[DFT-r2SCAN] Ir2LaCa2 in Immm: real part of the dielectric constant at a wavelength of 633 nm = 4.1, ε_2 at 633 nm = 18
[DFT-r2SCAN] PtVTa2N in P4/mmm: real part of the dielectric constant at a wavelength of 633 nm = 6.8, ε_2 at 633 nm = 22